Simulation summary

Formula & Symmetry & System & Functional & Remark & Defect formation enthalpy ΔH$_f$ [eV] \\
\hline
ordered Mg$_{0.5}$Zn$_{0.5}$O & P3m1, No. 156 & neutral Mg-site vacancy (site 3 of 3), 36-atom cell, μ$_i$ = μ$_i$(pure element) & vdW-DF & doubtful: it includes the strain energy of another functional's geometry & 8.80 \\
AuCu3-type YSn3 & Pm-3m & neutral Sn interstitial, 32-atom cell, Y-rich & PBE & doubtful: it includes the strain energy of another functional's geometry & 3.91 \\
Bi4InSbTe9 & P1 & neutral Bi vacancy (site 4 of 4), 30-atom cell, from the pure elements & PBE+D3(BJ) & - & 2.08 \\
2H-WS2 & P63/mmc & neutral S-on-W antisite, 24-atom cell, W-rich & PET-OMAD-S+D3(BJ) (machine-learned potential) & - & 6.84 \\